monoclinic Dy2O3 (C2/m, monoclinic), interstitial oxygen (O_i), growth conditions most conducive to defect formation
functional: r2SCAN with HSE06 band edges
remark: further charges may be stable
formation energy ΔEf with the Fermi level at the center of the bandgap: 0.81 eV